Computed values

Within r2SCAN meta-GGA, a (010) slab of O$_{12}$Ti$_{3}$W$_{2}$ [Pbcn] (remark: perhaps lowered by a distortion) is found to have a surface energy σ of 0.7 J/m2.
Within Boltzmann equation in the hybrid HSE06, CuCrTe2 [R3m] (remark: without scattering by electrons or spins, k-mesh untested; metallic, and in good metals electrons carry most of the heat; the lattice part leaves out scattering by electrons, so may be too high) is found to have a κ$_{ph}$ anisotropy ratio (max/min, 300 K, HSE06-BTE) of 1.41, a smallest eigenvalue of κ$_{lat}$ (HSE06, phonon BTE, T = 300 K) of 2.75 W/m·K and a κ$_{l}$,avg (HSE06, T = 300 K) of 3.5 W/m·K.
Magnéli phase O$_{11}$V$_{6}$ was studied in HSE06 hybrid DFT, where its calculated band-gap energy equals 0.0 eV.
BaCu$_{2}$O$_{2}$ [I4$_{1}$/amd] was studied in r2SCAN+rVV10 with independent particles and HSE06's gap, where absorption reaches 1 per μm, where its photon energy at which the absorption coefficient reaches 1 μm⁻¹ equals 2.76 eV.
Hf6N5 [C2/m] was studied in r2SCAN meta-GGA, where its density equals 13.68 g/cm3, its E$_{compound}$ − E$_{competing}$ phases equals 37 meV per atom, its atomization energy per atom equals 7.45 eV/atom and its electronic DOS g(E$_{F}$) equals 0.34 per eV per atom.
Within r2SCAN meta-GGA, a (101) slab of perovskite CaO$_{3}$Tc (remark: may be polar) is found to have a surface energy σ of 1.5 J/m2.
Within r2SCAN+rVV10, In4Sb3As [P-43m] is found to have an enthalpy of formation of -0.2 eV/atom.
Within HSE06 hybrid DFT, antiperovskite GeOSr$_{3}$ [Pnma] is found to have a calculated E$_{g}$^dir of 0.76 eV, a calculated band gap with SOC of 0.71 eV, a density of 4.52 g/cm3 and an E$_{compound}$ − E$_{competing}$ phases of -12 meV per atom.
Within r2SCAN+rVV10, for the best-conducting or the mean polarisation, Al$_{3}$CuNb$_{2}$ [R-3m] (remark: above a zero of ε1 at 0.18 eV that is too damped to count) is found to have an energy of the first plasmon for the polarisation of highest conductivity or averaged over polarisations of 18.70 eV.
Within DD-r2SCANH with spin-orbit coupling, Ca4ZnSe5 [R3m] is found to have a calculated band-gap energy of 3.2 eV.
Within r2SCAN, at 300 K with vibrations, Hf$_{3}$N$_{8}$Zr$_{5}$ [P-6m2] is found to have a vibrationally corrected r²SCAN volume at room temperature of 12.00 A^3/atom.
In the lab, Fe2MnO4 (Fd-3m) shows a refractive index of 2.3 (jacobsite, at 589 nm). spinel Fe$_{2}$MnO$_{4}$ [Fd-3m] was studied in r2SCAN+U with independent particles and r2SCAN+U's gap, at long wavelengths, where its static birefringence Δn (IPA) equals 0.000 and its static refractive index in the independent-particle approximation equals 2.42.
The (010) surface of Ra2Ge [Pnma] was studied in r2SCAN meta-GGA, where its electron work function equals 2.2 eV.
Sr(SH)I [P63mc] was studied in HSE06+D3, where its average volume per atom equals 28 A^3/atom.
A (012) slab of CuNa$_{3}$Te$_{2}$ [Pnma] was studied in r2SCAN+rVV10, where its surface energy σ equals 0.4 J/m2.
The (11-1) surface of Sc5Ga3 [C2/m] was studied in r2SCAN meta-GGA, where its electron work function equals 3.3 eV.